Within r2SCAN+rVV10, the reaction Si2H6(g) → SiH3* + SiH3* (dissociative adsorption; SiH3 goes to the Ga atom and SiH3 to the P atom) at the two atoms of one dimer (bare Ga and bare P) on clean mixed-dimer 2×4 reconstruction of GaP(001) (in-plane supercell area of 2.36 nm²) is found to have a zero-point correction to the activation barrier (from the adsorbed state) of -0.05 eV, a zero-point correction to the transition-state energy (relative to the separated reactants) of -0.03 eV and a zero-point correction to the adsorption energy before reaction of 0.02 eV. a single Mo adatom on the Al_0.75In_0.25 top layer of Al(111) was studied in r2SCAN+rVV10 (remark: the adatom is metastable, as it's lower once it enters or rearranges the surface; functionals disagree on its spin; the added element's arrangement is assumed), where its energy change on exchange with a surface atom equals -2.783 eV. An O atom (in OH; bonded to H, and to 3 Co of the surface) of the adsorbed product of the step H2O → OH* + H* (H2O dissociates at a bond to H) on bare Co(0001) (coverage 1.19 per nm²) was studied in PBEsol ΔSCF on r2SCAN+rVV10 geometries (remark: not checked against measurements; the product may have lower forms), where its core-level O 1s binding-energy shift (relative to O bonded to 2 H in gaseous H2O, after adding the adsorbate-free surface's work function) equals -3.08 eV. Within r2SCAN, amorphous In-Mg-Zn oxide (In:Mg:Zn = 3:1:2) (remark: a learned potential made the glass; not checked against measurements) is found to have a share of Mg atoms with coordination number 4 of 42 %, a share of Mg atoms with coordination number 5 of 46 % and a share of Mg atoms with coordination number 6 of 12 %. The band of the N-H stretch of hydrogen-bonded NH2 bonded to Al (one mode per cell) at the reacting site after the step N-H* + HfCl4 → N-HfCl3* + HCl on AlN(10-10) surface with each top-layer Al capped by one NH2 and each top-layer N by one H (in-plane cell area of 0.9 nm²) was studied in r2SCAN+rVV10 (remark: not checked against measurements; noisy force constants; the product may have lower forms), where its infrared intensity (per cell, field normal to the surface) equals 0.8 km/mol. Within spin-polarized r2SCAN+rVV10 on geometries relaxed without spin, a short-circuited WN(0001)/Al0.86Sc0.14N(0001)/WN(0001) capacitor with a wurtzite film and N-terminated electrodes (8 cation layers thick, ordered alloy with zigzag minority-cation chains, NiAs-type WN strained to match the film, abrupt interfaces, single domain) (remark: the same calculation in r2SCAN+rVV10 missed its lab check; an electrode reconstructed; includes any change in the interface's bonding) is found to have a change in the electron barrier on polarization switching (pointing away from the electrode minus toward it) of -0.27 eV. Within TASK, a vacancy on the Ga site near the interface of HfO2 and GaN (0001) (GaN side of interface 2, the N-face (000-1) of GaN facing HfO2, 4.2 Å in, 4 N neighbours) (remark: one site in one model; the defect moves or rebonds away from this site; the same calculation in HSE06 missed its lab check) is found to have an effective correlation energy U (charge +1) of -0.56 eV and an effective correlation energy U (charge 0) of 0.80 eV. An ordered monolayer of the sulfonic acid C4H10O3S (R-SO3H → RSO3* + H*, R = butyl, H* on a surface anion) on unfunctionalized RuO2(110) (grafting density 2.55 molecules/nm², 1 per simulation cell) was studied in r2SCAN+rVV10 on rev-vdW-DF2 geometries (remark: this kind of calculation missed its lab check; r2SCAN+rVV10's magnetism here may be an artefact; such changes were mostly too negative; without spin, though the layer may be magnetic), where its change in work function on coating equals -0.15 eV.